| crystal | symmetry | system | method | remark | result |
|---|---|---|---|---|---|
| amorphous In-Ga oxide (In:Ga = 2:1) | - | O atom (bonded to 2 In and 1 Ga; 2.72 Å from the defect) at an O vacancy holding one H (charge +1; as H on metal; the missing O was bonded to 2 In and 2 Ga; nearest metals Ga at 1.8 Å, In at 2.2 Å, Ga at 2.3 Å, In at 2.4 Å and Ga at 3.4 Å) | LAK on r²SCAN geometries | such values missed their lab check; a learned potential made the glass; the structure isn't a minimum in HSE06 | quadrupole coupling C_Q of ¹⁷O 4.79 MHz |
| beta-Si3N4 | - | complex of a titanium dopant on a silicon site and hydrogen in an interstitial position (Ti_Si–H_i), net spin 1 μB at charge 0 and 0 μB at charge -1, in a metastable form at charge 0 | DD-r²SCAN | - | transition level above valence band (0/-1) 2.63 eV; transition level below conduction band (0/-1) 4.32 eV |
| Pd2Si | P-62m | interstitial C, most stable site, C next to 2 Si and 3 Pd, C taken from CH4 with release of H2 | RPBE on rescaled r²SCAN geometries | not checked against measurements | solution energy (without zero-point energy) 3.85 eV; solution energy (with zero-point energy from r2SCAN) 3.29 eV |
| gaseous HfCl2(NMe2) | - | name: dichloro(dimethylamido)hafnium | binary-encounter-Bethe (BEB) theory on G0W0 levels//ωB97X-D3(BJ) | not checked against measurements | electron-impact ionization rate coefficient (Maxwellian electrons, kT = 2 eV) 9.2e-16 m³/s; electron-impact ionization rate coefficient (Maxwellian electrons, kT = 3 eV) 5.7e-15 m³/s; electron-impact ionization rate coefficient (Maxwellian electrons, kT = 5 eV) 3.2e-14 m³/s; electron-impact ionization rate coefficient (Maxwellian electrons, kT = 10 eV) 1.5e-13 m³/s |
| HI adsorbed on Rh(111) precovered with 1.9 (MeCp) per nm² | - | 1.57 nm² cell | rev-vdW-DF2 | a bond is so stretched that an adsorbate may be little more than its pieces; includes a transfer of charge that depends on the cell, and is probably overstated | shortest bond from adsorbate H to surface Rh 1.68 Å |
| freestanding AlN thin film with (0001) orientation and 7 cation layers derived from the wurtzite structure (P63mc) | - | 2×2 cell, with 3 × (OH⁻ added on the positive face and H⁺ added on the negative face), doped with 1 Lu for Al per 33 Å² cell, dopants in the outermost cation layer at the polarization's positive face | r²SCAN+rVV10 | not checked against measurements; includes a lasting rearrangement of the host | mean effective coordination number of Lu 5.4; mean bond length of Lu 2.281 Å; mean Bader charge of Lu 2.03 e; mean change in the bond vectors far from the dopants 0.00 Å |
| aminated monoclinic HfO2(001), with 3.8 bridging NH2 and 3.8 bridging OH per nm², then modified (added HF: 0.9 per nm²) | - | recoil ejection of Hf(NH3) from the surface, kick along the outward normal to the group Hf(NH3) as a whole, which has 5 Hf-O and 1 Hf-F bonds to the surface and whose Hf lies 2.72 Å below the highest atom, 1.06 nm² cell at 0 K, one trajectory after a recoil of 19.27 eV, the departing fragment being the kicked atoms with any ligands that hung on them, less any that have broken away | r²SCAN molecular dynamics | may be off, as the trajectory didn't conserve energy well | force pulling the departing fragment back (at 11.8 fs) 5.56 eV/Å; force pulling the departing fragment back (at 25.3 fs) 6.06 eV/Å; force pulling the departing fragment back (at 38.8 fs) 6.71 eV/Å; force pulling the departing fragment back (at 55.3 fs) 5.88 eV/Å; force pulling the departing fragment back (at 74.8 fs) 5.37 eV/Å; force pulling the departing fragment back (at 98.8 fs) 2.20 eV/Å |
| fluorinated monoclinic ZrO2 (001) slab, 7.5 bridging F per nm², 0.9 O per nm² replaced by 2 F each | - | reaction O(surface) + F2(g) → 2 F(surface) + 1/2 O2(g), 1.07 nm² cell | rev-vdW-DF2//r²SCAN+rVV10 | not checked against measurements; a rebuilt layer, which a real surface needn't reach | mean reaction energy (from zero up to this coverage) -4.63 eV |
| [Co(H3SiO4)(H2O)5]2+ = [Co(H3SiO4)(OH)(H2O)4]+ + H+ (aqueous) | - | ligand, in any protonation state: silicate | ωB97M-V/SMD//B3LYP-D4 with 12 explicit outer waters plus a DLPNO-CCSD(T) correction found without them | the same calculation in ωB97M-V/SMD missed its lab check; the method's mean absolute error on like measurements is 1.9 log units | pKa at 25 °C 3.9 |
| GeSe2 glass | - | reaction Ge-Se + H2S → Ge-SH + H-Se of one molecule with one Ge-Se bond, at one 2.44 Å bond picked for a low transition state, with the attacked Ge bonded to 2 Se, and the leaving Se to 2 Ge at an angle of 94° to the bond | r²SCAN+rVV10 | barely checked against measurements; a learned potential made the glass; probably about 0.2 eV too low, to judge by coupled cluster on molecules; the attacked bond doesn't fully break | transition-state energy (relative to the free gas and the empty glass) 0.40 eV; activation barrier (from the molecule's lowest state beside the bond) 0.52 eV |
| diffusion of the pair of substitutional Cl and a vacancy on Si sites along the (211) twin boundary in C11b MoSi2 | - | - | RPBE | not checked against measurements | segregation energy from the same defect in bulk MoSi2 (negative if bound) -1.81 eV |
| GeO2 glass | - | reaction Ge-O + HBr → Ge-Br + H-O of one molecule with one Ge-O bond, at one 1.74 Å bond picked as typical, with the attacked Ge bonded to 4 O, and the leaving O to 2 Ge at an angle of 127° to the bond, in the product | r²SCAN+rVV10 | a learned potential made the glass; the attacked bond doesn't fully break | distance from the attacked Ge to the leaving O 2.00 Å; distance from the attacked Ge to the molecule's Br 2.44 Å; distance from the molecule's Br to the transferred H 3.76 Å; distance from the leaving O to the transferred H 0.98 Å |